Calculated properties

r2SCAN predicts that Ru5Ni3Ir3Co in Imm2, no. 44 has an average bond length from Ni to its 12 closest atoms of 2.629 angstrom.